Simulation summary

marcasite-type RuP2 [Pnnm] by r²SCAN+rVV10 → net magnetic moment μ 0.0 μB per atom
monoclinic bismuth disulfide (BiS2) [C2/m] by QSGW → smallest direct gap from quasiparticle self-consistent GW 2.14 eV
monoclinic CuCrTiO4 [Cm] by r²SCAN+U → largest site-resolved magnetic moment 2.42 μB, spontaneous magnetization 0.00 T, energy advantage of parallel spin alignment over the best alternative arrangement -26 meV per magnetic atom
tetragonal Ni2OsO4 [I41/amd] by r²SCAN+U → average volume per atom 10 A^3/atom
orthorhombic Sr2LaAlO5 [Pbcm] by r²SCAN → formation energy per atom -3.3 eV atom⁻¹
AlSn3Sb3 [P3m1] by r²SCAN+rVV10 → net magnetic moment μ 0.0 μB per atom
rhombohedral ScZr2N3I2 [R3m] by HSE06 → calculated band-gap energy 1.6 eV
orthorhombic ThNi2 [Cmmm], no spin by r²SCAN → theoretical density 10.68 g/cc, atomization energy per atom 5.45 eV atom⁻¹, electronic density of states at the Fermi level N(E_F) 1.036 per eV per atom